Within r²SCAN+rVV10, HgAsO3 in P-31m is found to have an energy of formation of -1.09 eV per atom.
Within r2SCAN, Mg2PtZn intermetallic in Fm-3m is found to have an energy of formation of -0.55 eV per atom.
pyrochlore Hf2Sm2O7 was studied in r²SCAN, of the electrons alone, at long wavelengths, where its refractive index equals 2.065 and its birefringence equals 0.000.
Within r2SCAN, Sc2NS in R-3m is found to have a net moment of 0.00 μB per atom.
ZrReH6 (zirconium rhenium hydride) in R3m was studied in r2SCAN, where its volume equals 9.0 Å³ per atom.
CsYTe2 (cesium yttrium telluride) in R-3m was studied in perturbation theory for the dielectric response (r²SCAN), where its electronic permittivity behind the polarons equals 5.85.
Within HSE06, WSI4 in I4 is found to have a calculated least direct gap of 1.34 eV.
Within GW (G₀W₀@r²SCAN), RaSbO3 in Fm-3m (start: r²SCAN) is found to have a calculated band gap of 1.64 eV.